## MgSe [P21/m], at 1.5 GPa
PBEsol results
lowest zone-centre optic mode frequency (negative when imaginary): 48.18 cm^-1

## Ni2CoGa [F-43m]
LDA results
remark: doubtful: it includes the strain energy of another functional's geometry
E_f: -0.15 eV per atom

## Ta4Nb2Mo5W [I4/mmm]
PBEsol results
DOS within ~0.4 eV of EF: 0.705 states/eV per atom
Voigt–Reuss–Hill shear modulus: 86.21 GPa
polycrystalline Young's modulus (Hill): 231.4 GPa
maximum zone-centre phonon frequency ω_max of the modelled cell: 254.9 cm^-1
enthalpy of mixing ΔH_mix from the P4/mmm end members Ta2NbMo3 and Ta2NbW3: 0.768 meV/atom
ν (Hill average): 0.342

## ScInS2 [R-3m]
optB88-vdW results
remark: without LO-TO splitting
highest-frequency Γ mode without LO–TO splitting: 310 cm^-1

## Zn2SeTe [I-42d]
PBEsol results
remark: without LO-TO splitting
highest-frequency Γ mode without LO–TO splitting: 213 cm^-1

## Mo2WSi6 [C222]
r2SCAN results
E_f: -0.38 eV per atom

## Sc3Zn2Al [P-3m1]
r2SCAN results
remark: without LO-TO splitting
highest-frequency Γ mode without LO–TO splitting: 324 cm^-1

## Pd5Ge7 [I4mm]
SG4 results
V/N: 17.0 Å³/atom

## PbGe4SSe4 [R3m]
PET-OMat-S (machine-learned potential) results
V/N: 24.6 Å³/atom

## TiV4Mo3 [P4/mmm]
PET-OMat-S (machine-learned potential) results
remark: without LO-TO splitting
highest-frequency Γ mode without LO–TO splitting: 280 cm^-1

## NbO2At [Cmcm]
HLE17 results
DOS within ~0.2 eV of EF: 0.130 states/eV per atom

## orthorhombic SrCuO2
r2SCAN results
lowest zone-centre optic mode frequency (negative when imaginary): 83.57 cm^-1

## AlTe [Fm-3m], +1.5% uniaxial strain along [001], other dimensions held
MS-PBEl results
DOS within ~0.2 eV of EF: 0.433 states/eV per atom
Fermi-surface average of vF: 10.03 10⁵ m/s
strain-induced change in total energy: 1.682 meV/atom
uniaxial stress (+ tensile, − compressive): 1.507 GPa

## AgBTe2 [C2/m]
HSE06 results
V/N: 25.1 Å³/atom

## CdHgZn6Se8 [P3m1]
HSE06 results
computed direct band gap: 1.250 eV

## Sr3CaHg2Ge2 [P-4m2]
HSE06 results
E_f: -0.58 eV per atom